Simulation summary

With r2SCAN, we obtain for cubic Ti4Ir7Ge6 (Im-3m) a density of states within about 0.4 eV of the Fermi level of 0.479 states/eV per atom.